DFT (r2SCAN) gives an O vacancy with added F near the interface of amorphous Al2O3 on amorphous SiO2 (1.2 Å into the amorphous Al2O3 from interface 2) (remark: one site in one model; shallow levels aren't counted) a charge state stable throughout the band gap of amorphous Al2O3 of 1 e.